Relaxed structures from a DFT study of these cases:
- a Si vacancy with added 2 H near the interface of nitrided SiO2 on 4H-SiC(11-20)
- a Si vacancy near the interface of nitrided SiO2 on 4H-SiC(11-20)

They can include metastable forms and reference structures, such as a clean host or a free molecule. Learned potentials proposed many of the starting structures, and made any amorphous part.

A periodic cell (C68H6N12O60Si106), relaxed in r2SCAN:
252
Lattice="10.6618 0 0 0 10.0772 0 0.2082 1.0451 27.3764" pbc="T T T"
Si 2.633 0.169 0.599
C 2.722 2.13 0.563
Si 0.946 2.88 0.636
Si 8.015 0.4 0.727
Si 9.948 5.385 0.682
Si 6.196 7.815 0.715
C 6.302 9.688 0.705
Si 6.265 2.852 0.784
Si 4.586 5.285 0.779
Si 0.934 7.84 0.772
N 7.85 2.15 0.912
N 0.874 4.642 0.854
N 6.21 4.605 0.901
N 4.622 7.037 0.911
N 10.008 7.135 0.903
N 1.003 9.604 0.853
C 0.039 2.126 2.134
C 8.932 4.666 2.126
C 3.616 9.658 2.13
Si 0.073 0.237 2.172
Si 5.373 0.262 2.202
C 5.345 2.145 2.247
Si 3.58 2.743 2.203
Si 8.909 2.776 2.177
C 3.58 4.64 2.221
Si 1.817 5.271 2.204
Si 7.162 5.283 2.201
C 1.871 7.152 2.222
C 7.202 7.17 2.16
Si 3.643 7.752 2.21
Si 8.977 7.798 2.184
C 8.96 9.699 2.159
Si 2.716 0.217 3.712
Si 8.067 0.246 3.736
C 2.691 2.116 3.728
Si 0.915 2.75 3.723
C 0.932 4.643 3.75
Si 9.819 5.28 3.728
Si 6.294 7.798 3.74
C 0.935 9.685 3.742
C 6.283 9.689 3.733
C 8.061 2.149 3.752
Si 6.269 2.765 3.765
C 6.282 4.659 3.762
Si 4.491 5.272 3.764
C 4.514 7.173 3.77
C 9.826 7.182 3.754
Si 0.954 7.792 3.756
Si 0.058 0.237 5.285
Si 5.39 0.237 5.275
C 0.047 2.131 5.277
C 5.378 2.132 5.291
Si 3.596 2.748 5.277
Si 8.936 2.758 5.291
C 3.601 4.638 5.292
C 8.936 4.648 5.276
Si 1.823 5.269 5.287
Si 7.162 5.279 5.294
C 1.837 7.168 5.291
C 7.172 7.174 5.292
Si 3.615 7.795 5.293
Si 8.947 7.799 5.29
C 3.611 9.683 5.267
C 8.942 9.686 5.281
C 2.713 2.13 6.821
C 8.045 2.134 6.831
Si 0.936 2.753 6.819
Si 6.268 2.757 6.826
C 0.938 4.642 6.825
C 6.272 4.648 6.83
Si 4.493 5.272 6.828
Si 9.827 5.275 6.82
C 4.498 7.169 6.832
C 9.831 7.171 6.826
Si 0.947 7.794 6.824
Si 6.268 7.801 6.824
C 0.944 9.682 6.829
C 6.274 9.684 6.818
Si 2.719 10.314 6.816
Si 8.053 10.317 6.822
C 5.378 2.132 8.356
C 10.71 2.128 8.359
Si 3.6 2.754 8.367
Si 8.934 2.751 8.372
C 3.605 4.644 8.362
C 8.936 4.641 8.36
Si 1.827 5.271 8.362
Si 7.163 5.27 8.367
C 1.836 7.168 8.355
C 7.172 7.168 8.374
Si 3.612 7.796 8.367
Si 8.947 7.798 8.363
C 3.607 9.684 8.36
C 8.941 9.683 8.363
Si 5.383 10.318 8.352
Si 10.719 10.313 8.374
C 2.708 2.128 9.908
C 8.042 2.13 9.916
Si 0.931 2.748 9.904
Si 6.261 2.755 9.894
C 0.935 4.637 9.894
C 6.271 4.641 9.892
Si 4.495 5.27 9.902
Si 9.823 5.264 9.902
C 4.506 7.171 9.909
C 9.841 7.163 9.882
Si 0.962 7.796 9.896
Si 6.253 7.825 9.912
C 0.946 9.68 9.922
C 6.274 9.694 9.89
Si 2.721 10.313 9.911
Si 8.059 10.314 9.908
C 7.324 7.085 11.283
C 10.712 2.123 11.442
C 5.371 2.16 11.418
C 3.605 4.64 11.424
C 8.94 4.623 11.446
Si 7.161 5.227 11.445
Si 1.83 5.263 11.427
C 1.847 7.171 11.406
Si 3.616 7.798 11.447
Si 5.385 10.349 11.414
Si 8.929 2.736 11.471
Si 3.585 2.761 11.454
Si 9.021 7.815 11.462
C 3.609 9.695 11.452
C 8.945 9.694 11.45
Si 10.728 10.307 11.483
C 9.936 7.163 12.94
C 6.289 9.856 12.947
C 2.672 2.142 13.04
C 8.031 2.147 13.043
Si 0.898 2.718 13.015
Si 6.248 2.776 12.983
C 0.938 4.622 12.973
C 6.25 4.659 12.992
Si 4.454 5.269 12.989
Si 9.855 5.276 12.962
C 4.447 7.125 12.992
H 5.508 7.369 12.999
Si 1.02 7.79 12.978
Si 2.714 10.336 13.01
Si 8.079 10.324 13.024
H 6.29 8.78 13.111
C 0.962 9.676 13.078
N 7.401 7.108 14.144
N 10.585 1.999 14.323
N 5.223 2.185 14.28
N 3.477 4.62 14.314
N 2.011 7.112 14.253
N 9.021 9.581 14.338
Si 1.877 5.375 14.416
Si 7.262 5.421 14.406
Si 8.933 7.809 14.399
Si 5.346 10.506 14.393
Si 9.006 2.774 14.542
Si 3.633 2.881 14.48
C 9.011 4.659 14.539
Si 3.596 7.821 14.487
C 3.664 9.692 14.484
Si 10.604 10.325 14.566
H 3.144 10.038 15.389
O 6.349 10.123 15.589
O 0.917 5.15 15.731
O 9.674 7.128 15.724
H 8.423 2.268 15.804
O 6.462 4.987 15.755
Si 9.975 5.515 15.906
O 4.184 7.319 15.914
O 3.135 2.517 16.006
O 0.453 9.896 16.08
O 4.171 4.681 17.103
Si 5.756 5.056 17.185
Si 6.403 10.005 17.168
Si 3.346 3.329 17.414
O 9.532 5.08 17.404
Si 4.647 7.588 17.435
O 5.146 9.111 17.634
O 7.786 9.326 17.587
Si 0.544 9.974 17.712
O 6.422 1.396 17.79
O 5.85 6.558 17.766
O 0.413 1.45 18.114
O 1.916 3.594 18.092
O 6.437 3.991 18.188
O 1.966 9.43 18.261
O 4.239 2.519 18.509
O 3.437 7.328 18.475
O 10.092 9.155 18.576
Si 5.85 2.576 18.699
Si 0.95 2.671 19.006
Si 9.871 5.031 18.98
Si 8.537 9.286 19.01
O 0.436 6.047 19.316
Si 2.752 8.507 19.341
O 10.319 3.542 19.428
O 7.898 8.031 19.803
O 8.619 5.495 19.91
O 8.274 10.597 19.938
O 3.944 9.322 20.062
O 6.333 2.363 20.212
O 1.808 2.162 20.276
O 1.792 7.91 20.504
Si 0.665 6.788 20.741
Si 8.438 6.868 20.772
Si 7.216 1.223 20.952
O 9.906 7.402 21.238
O 6.147 10.171 21.443
Si 4.565 9.793 21.471
Si 2.347 1.838 21.747
O 3.745 1.05 21.842
O 1.044 5.712 21.9
O 7.469 6.632 22.035
O 8.063 1.967 22.12
O 1.176 0.971 22.472
O 4.315 8.598 22.534
O 2.64 3.171 22.626
O 9.691 4.117 22.648
O 7.009 4.223 22.941
Si 8.332 3.281 23.037
Si 0.188 5.159 23.163
Si 6.843 5.8 23.291
O 5.306 6.312 23.552
Si 4.945 7.89 23.837
O 10.182 6.37 23.974
O 6.399 8.537 24.06
Si 1.022 10.844 24.067
Si 2.315 3.393 24.194
O 1.208 4.551 24.253
O 10.134 10.719 24.438
O 1.909 9.587 24.525
O 8.588 2.791 24.57
O 7.691 5.989 24.67
O 1.646 2.06 24.82
O 7.561 10.527 25.026
O 3.604 3.742 25.088
Si 9.1 6.662 25.115
O 4.011 8.225 25.132
O 8.892 8.263 25.056
Si 8.897 1.337 25.195
Si 7.435 8.937 25.203
Si 2.852 9.172 25.768
Si 4.043 3.991 26.618
O 9.537 6.122 26.58
O 6.909 8.397 26.628
O 3.394 10.49 26.615
O 9.174 1.321 26.783
O 5.596 3.473 26.832
H 0.409 3.614 26.779
O 4.112 5.62 26.846
O 1.89 8.367 26.796
H 5.97 11.078 27.19

A periodic cell (C68H6N12O60Si106), relaxed in r2SCAN:
252
Lattice="10.6618 0 0 0 10.0772 0 0.2082 1.0451 27.3764" pbc="T T T"
Si 2.632 0.174 0.594
C 2.721 2.135 0.558
Si 0.946 2.886 0.632
Si 8.013 0.406 0.723
Si 9.948 5.39 0.679
Si 6.195 7.821 0.707
C 6.3 9.694 0.696
Si 6.265 2.859 0.778
N 0.873 4.649 0.849
Si 4.585 5.292 0.773
Si 0.932 7.846 0.769
N 1.002 9.61 0.846
N 7.851 2.156 0.905
N 6.209 4.612 0.893
N 4.62 7.044 0.902
N 10.006 7.141 0.896
C 0.038 2.133 2.129
C 8.931 4.673 2.121
C 7.201 7.177 2.148
C 3.615 9.665 2.123
Si 0.072 0.244 2.167
Si 5.372 0.269 2.195
C 5.345 2.152 2.24
Si 3.58 2.75 2.198
Si 8.909 2.783 2.173
C 3.58 4.647 2.215
Si 1.816 5.278 2.2
Si 7.161 5.29 2.194
C 1.871 7.159 2.218
Si 3.642 7.759 2.204
Si 8.976 7.805 2.177
C 8.959 9.706 2.153
Si 2.716 0.225 3.706
Si 8.066 0.254 3.731
C 2.691 2.124 3.722
C 8.061 2.157 3.747
Si 0.915 2.758 3.719
C 0.931 4.651 3.745
Si 9.818 5.289 3.724
C 9.826 7.19 3.747
Si 6.294 7.805 3.728
C 0.935 9.693 3.736
C 6.283 9.697 3.723
Si 6.268 2.774 3.759
C 6.282 4.667 3.755
Si 4.491 5.281 3.758
C 4.513 7.182 3.761
Si 0.953 7.8 3.751
Si 0.057 0.246 5.279
Si 5.391 0.247 5.266
C 0.047 2.14 5.272
C 5.378 2.142 5.285
Si 3.596 2.758 5.271
Si 8.936 2.768 5.287
C 3.601 4.648 5.286
C 8.936 4.658 5.272
Si 1.823 5.28 5.282
Si 7.161 5.29 5.287
C 1.837 7.177 5.285
C 7.172 7.184 5.27
Si 3.616 7.804 5.285
Si 8.946 7.807 5.283
C 3.61 9.693 5.259
C 8.942 9.696 5.275
C 2.713 2.14 6.816
C 8.045 2.144 6.827
Si 0.937 2.764 6.814
Si 6.268 2.769 6.82
C 0.938 4.652 6.821
C 6.272 4.658 6.824
Si 4.494 5.284 6.822
Si 9.826 5.287 6.817
C 4.5 7.181 6.822
C 9.831 7.182 6.821
Si 0.946 7.804 6.819
Si 6.275 7.808 6.804
C 0.943 9.693 6.823
C 6.274 9.695 6.805
Si 2.719 10.324 6.809
Si 8.052 10.327 6.817
C 1.838 7.179 8.349
C 7.165 7.185 8.337
Si 5.385 10.329 8.339
C 5.379 2.143 8.351
C 10.711 2.14 8.356
Si 3.603 2.767 8.36
Si 8.934 2.765 8.368
C 3.606 4.656 8.358
C 8.936 4.655 8.359
Si 1.829 5.284 8.356
Si 7.161 5.29 8.361
Si 3.612 7.806 8.357
Si 8.942 7.804 8.358
C 3.608 9.696 8.351
C 8.941 9.693 8.36
Si 10.717 10.324 8.368
C 2.71 2.143 9.905
C 8.043 2.14 9.913
Si 0.932 2.761 9.898
Si 6.264 2.773 9.886
C 0.939 4.649 9.893
C 6.272 4.654 9.895
Si 4.499 5.288 9.895
Si 9.823 5.281 9.901
C 4.504 7.186 9.898
C 9.845 7.177 9.886
Si 0.955 7.802 9.885
Si 6.271 7.82 9.878
C 0.947 9.691 9.916
C 6.275 9.701 9.872
Si 2.72 10.326 9.898
Si 8.056 10.323 9.903
C 7.285 7.118 11.255
C 10.712 2.132 11.439
C 5.374 2.181 11.418
Si 3.587 2.78 11.448
C 8.934 4.634 11.45
C 3.617 4.664 11.43
Si 1.833 5.277 11.423
Si 7.158 5.274 11.443
C 1.84 7.183 11.407
Si 3.616 7.81 11.434
Si 8.985 7.814 11.443
C 3.606 9.708 11.443
C 8.951 9.698 11.447
Si 5.382 10.351 11.383
Si 8.928 2.746 11.464
Si 10.727 10.315 11.473
H 5.518 7.506 12.93
C 6.293 9.954 12.924
C 2.674 2.156 13.035
Si 0.9 2.73 13.006
Si 6.254 2.78 12.989
C 0.939 4.634 12.972
C 6.278 4.684 13.027
Si 4.484 5.297 12.99
Si 9.851 5.283 12.96
C 4.478 7.169 12.991
C 9.892 7.17 12.966
Si 1.002 7.79 12.974
Si 2.71 10.349 12.996
Si 8.098 10.289 13.02
C 8.034 2.139 13.051
C 0.959 9.681 13.075
N 2.014 7.111 14.247
N 10.593 2.01 14.325
N 5.226 2.185 14.293
N 3.5 4.636 14.309
Si 1.896 5.372 14.407
N 9.033 9.579 14.368
Si 5.334 10.502 14.389
Si 9.014 2.771 14.546
Si 3.637 2.894 14.474
Si 7.263 5.351 14.506
N 7.453 7.082 14.519
Si 3.587 7.838 14.472
Si 9.017 7.816 14.485
C 3.649 9.705 14.477
C 9.026 4.672 14.559
Si 10.62 10.339 14.567
H 6.659 7.645 14.789
H 3.132 10.059 15.38
O 6.328 10.052 15.578
O 0.966 5.101 15.736
O 9.845 7.131 15.747
H 8.438 2.271 15.814
O 6.433 4.847 15.806
Si 10.04 5.502 15.923
O 4.23 7.343 15.887
O 3.119 2.53 15.994
O 0.469 9.908 16.083
O 4.138 4.68 17.143
Si 5.727 5.021 17.23
Si 6.399 10.003 17.166
Si 3.316 3.316 17.415
O 9.556 5.059 17.406
Si 4.649 7.585 17.429
O 7.789 9.336 17.58
O 6.408 1.412 17.744
O 5.85 6.546 17.743
O 5.156 9.102 17.658
Si 0.543 9.966 17.717
O 0.386 1.434 18.135
O 1.889 3.574 18.096
O 6.389 3.987 18.273
O 1.968 9.433 18.27
O 4.207 2.479 18.494
O 3.426 7.323 18.45
O 10.09 9.132 18.566
Si 5.814 2.543 18.708
Si 0.935 2.652 19.023
Si 9.875 5.015 18.989
Si 8.537 9.271 19.005
O 0.439 6.031 19.319
Si 2.752 8.496 19.338
O 10.31 3.527 19.45
O 7.892 8.012 19.785
O 8.616 5.484 19.904
O 8.267 10.576 19.939
O 3.953 9.292 20.065
O 6.286 2.289 20.215
O 1.808 2.145 20.281
O 1.791 7.898 20.498
Si 0.663 6.778 20.742
Si 8.433 6.857 20.767
Si 7.205 1.185 20.961
O 9.902 7.395 21.228
Si 4.564 9.764 21.479
O 6.152 10.123 21.465
O 3.75 1.028 21.835
Si 2.353 1.82 21.751
O 1.041 5.704 21.899
O 7.463 6.623 22.029
O 8.053 1.956 22.11
O 1.18 0.958 22.474
O 4.298 8.574 22.541
O 2.651 3.155 22.625
O 9.685 4.108 22.634
O 7.005 4.214 22.93
Si 8.328 3.271 23.027
Si 0.182 5.146 23.16
Si 6.84 5.79 23.288
O 5.304 6.298 23.554
Si 4.94 7.874 23.844
O 10.179 6.357 23.969
O 6.393 8.525 24.054
Si 1.027 10.833 24.071
Si 2.318 3.383 24.193
O 1.202 4.532 24.243
O 10.138 10.712 24.437
O 1.915 9.577 24.523
O 8.588 2.783 24.557
O 7.691 5.977 24.664
O 1.653 2.049 24.82
O 8.887 8.255 25.041
O 7.562 10.521 25.007
O 3.604 3.744 25.084
Si 9.097 6.655 25.111
O 4.012 8.215 25.14
Si 8.896 1.331 25.188
Si 7.433 8.932 25.193
Si 2.854 9.167 25.772
Si 4.043 3.996 26.615
O 9.535 6.123 26.577
O 6.908 8.4 26.62
O 3.394 10.49 26.612
O 9.168 1.321 26.775
O 5.596 3.478 26.825
H 0.41 3.62 26.774
O 4.111 5.625 26.839
O 1.888 8.367 26.795
H 5.969 11.086 27.182

A periodic cell (C68H6N12O60Si106, charge -2), relaxed in r2SCAN:
252
Lattice="10.6618 0 0 0 10.0772 0 0.2082 1.0451 27.3764" pbc="T T T"
Si 2.634 0.171 0.603
C 2.72 2.133 0.559
Si 0.944 2.884 0.64
Si 8.013 0.404 0.732
Si 9.948 5.388 0.687
Si 6.195 7.819 0.711
C 6.3 9.693 0.696
Si 6.264 2.856 0.785
N 0.875 4.647 0.847
Si 4.585 5.289 0.78
Si 0.934 7.843 0.773
N 1.003 9.607 0.843
N 7.851 2.155 0.902
N 6.21 4.609 0.89
N 4.619 7.042 0.896
N 10.007 7.14 0.89
C 0.038 2.131 2.128
C 8.931 4.671 2.12
C 7.203 7.175 2.14
C 3.617 9.662 2.122
Si 0.074 0.241 2.174
Si 5.374 0.267 2.202
C 5.344 2.15 2.24
Si 3.58 2.748 2.207
Si 8.908 2.781 2.18
C 3.58 4.645 2.215
Si 1.816 5.275 2.208
Si 7.161 5.287 2.2
C 1.873 7.157 2.214
Si 3.644 7.755 2.21
Si 8.978 7.802 2.182
C 8.96 9.704 2.152
Si 2.716 0.223 3.717
Si 8.067 0.252 3.741
C 2.69 2.122 3.722
C 8.06 2.156 3.746
Si 0.914 2.756 3.729
C 0.931 4.649 3.743
Si 9.818 5.288 3.734
C 9.828 7.189 3.742
Si 6.296 7.803 3.731
C 0.936 9.691 3.734
C 6.283 9.696 3.721
Si 6.267 2.772 3.768
C 6.282 4.665 3.752
Si 4.492 5.278 3.767
C 4.514 7.179 3.757
Si 0.955 7.797 3.758
Si 0.057 0.243 5.29
Si 5.392 0.245 5.278
C 0.046 2.138 5.27
C 5.378 2.14 5.282
Si 3.596 2.756 5.282
Si 8.934 2.767 5.298
C 3.6 4.645 5.284
C 8.935 4.656 5.27
Si 1.822 5.278 5.293
Si 7.16 5.29 5.297
C 1.839 7.175 5.279
C 7.174 7.183 5.254
Si 3.618 7.8 5.294
Si 8.947 7.804 5.291
C 3.611 9.69 5.257
C 8.943 9.694 5.273
C 2.712 2.136 6.814
C 8.045 2.143 6.825
Si 0.936 2.762 6.826
Si 6.267 2.769 6.833
C 0.936 4.65 6.818
C 6.272 4.656 6.82
Si 4.496 5.282 6.834
Si 9.823 5.288 6.831
C 4.504 7.178 6.813
C 9.834 7.181 6.814
Si 0.948 7.799 6.829
Si 6.281 7.804 6.808
C 0.945 9.69 6.821
C 6.275 9.694 6.801
Si 2.721 10.319 6.823
Si 8.052 10.324 6.83
C 5.378 2.138 8.348
C 1.848 7.177 8.34
C 7.16 7.19 8.309
C 10.709 2.138 8.353
Si 3.606 2.763 8.37
Si 8.931 2.769 8.382
C 3.603 4.651 8.354
C 8.933 4.657 8.358
Si 1.829 5.283 8.367
Si 7.156 5.303 8.379
Si 3.623 7.798 8.37
Si 8.938 7.797 8.373
C 3.611 9.69 8.35
C 8.941 9.692 8.356
Si 5.392 10.32 8.359
Si 10.715 10.32 8.38
C 2.71 2.135 9.902
C 8.041 2.142 9.909
Si 0.93 2.759 9.908
Si 6.264 2.78 9.898
C 0.933 4.646 9.888
C 6.266 4.65 9.892
Si 4.504 5.284 9.905
Si 9.813 5.297 9.918
C 4.511 7.178 9.892
C 9.861 7.186 9.877
Si 0.953 7.795 9.888
Si 6.314 7.785 9.929
C 0.95 9.688 9.913
C 6.278 9.693 9.874
Si 2.723 10.316 9.911
Si 8.052 10.321 9.917
C 7.248 7.135 11.292
C 10.707 2.127 11.434
C 5.379 2.168 11.418
C 3.608 4.648 11.424
C 8.926 4.638 11.448
Si 1.83 5.273 11.427
Si 7.154 5.352 11.444
C 1.84 7.178 11.402
Si 3.623 7.792 11.441
Si 8.912 7.783 11.44
C 3.614 9.697 11.445
C 8.94 9.697 11.444
Si 5.402 10.345 11.407
Si 3.595 2.77 11.45
Si 8.922 2.764 11.472
Si 10.71 10.304 11.476
C 2.666 2.142 13.028
C 8.034 2.153 13.046
Si 0.892 2.725 13.005
Si 6.26 2.814 12.987
C 0.93 4.629 12.967
C 6.269 4.689 13.022
Si 4.482 5.277 12.994
Si 9.832 5.294 12.963
C 4.447 7.131 12.999
C 9.873 7.174 12.956
H 5.512 7.365 12.955
Si 0.969 7.779 12.97
C 6.292 9.854 12.951
Si 2.707 10.332 12.998
Si 8.083 10.318 13.024
H 6.314 8.77 13.066
C 0.954 9.672 13.069
N 1.994 7.107 14.24
N 10.59 1.998 14.319
N 5.214 2.184 14.265
N 3.482 4.618 14.313
Si 1.882 5.369 14.401
N 9.013 9.584 14.358
Si 5.341 10.508 14.373
Si 9.012 2.786 14.537
Si 3.634 2.882 14.458
Si 7.254 5.449 14.501
Si 3.579 7.816 14.468
Si 8.893 7.779 14.481
C 3.658 9.69 14.479
Si 10.589 10.321 14.546
C 9.027 4.662 14.555
N 7.381 7.103 14.554
H 3.132 10.042 15.377
O 6.326 10.174 15.604
O 0.96 5.102 15.739
O 9.841 7.143 15.734
H 8.442 2.266 15.803
O 6.462 4.773 15.79
Si 10.024 5.521 15.887
O 4.131 7.311 15.921
O 3.129 2.505 15.993
O 0.458 9.909 16.08
O 4.158 4.659 17.144
Si 5.758 4.993 17.189
Si 6.409 9.99 17.161
Si 3.333 3.303 17.396
O 9.567 5.072 17.399
Si 4.666 7.55 17.41
O 5.18 9.065 17.647
O 7.808 9.333 17.579
O 5.863 6.512 17.73
Si 0.547 9.951 17.696
O 6.421 1.353 17.86
O 1.909 3.569 18.095
O 0.409 1.415 18.155
O 6.396 3.971 18.277
O 1.971 9.4 18.253
O 4.208 2.47 18.503
O 3.481 7.307 18.5
O 10.105 9.136 18.591
Si 5.813 2.541 18.726
Si 0.95 2.652 19.009
Si 9.893 5.019 18.963
Si 8.545 9.279 18.998
O 0.46 6.029 19.323
Si 2.771 8.49 19.325
O 10.329 3.533 19.446
O 7.906 8.025 19.801
O 8.644 5.486 19.908
O 8.273 10.578 19.954
O 3.939 9.336 20.063
O 1.816 2.158 20.289
O 6.28 2.323 20.254
O 1.814 7.9 20.504
Si 0.682 6.782 20.735
Si 8.455 6.86 20.756
Si 7.205 1.198 20.955
O 9.921 7.394 21.236
Si 4.564 9.78 21.471
O 6.151 10.138 21.472
Si 2.355 1.83 21.752
O 3.749 1.035 21.871
O 1.057 5.713 21.908
O 7.486 6.624 22.028
O 8.062 1.956 22.119
O 1.177 0.972 22.479
O 4.306 8.577 22.529
O 2.649 3.163 22.634
O 9.694 4.113 22.643
O 7.013 4.218 22.936
Si 8.336 3.272 23.026
Si 0.19 5.157 23.159
Si 6.854 5.798 23.28
O 5.315 6.306 23.546
Si 4.945 7.882 23.832
O 10.184 6.365 23.973
O 6.397 8.534 24.049
Si 1.028 10.841 24.073
Si 2.317 3.39 24.2
O 1.205 4.543 24.251
O 10.14 10.715 24.442
O 1.918 9.585 24.522
O 8.594 2.787 24.56
O 7.695 5.985 24.663
O 1.649 2.058 24.827
O 8.888 8.26 25.042
O 7.564 10.525 25.002
O 3.605 3.746 25.089
Si 9.101 6.66 25.116
O 4.012 8.221 25.127
Si 8.898 1.335 25.193
Si 7.433 8.937 25.194
Si 2.857 9.171 25.773
Si 4.042 3.995 26.625
O 9.538 6.125 26.577
O 6.901 8.405 26.614
O 3.397 10.493 26.609
O 9.166 1.32 26.777
O 5.596 3.478 26.825
H 0.414 3.621 26.777
O 4.112 5.624 26.839
O 1.888 8.369 26.79
H 5.97 11.087 27.183
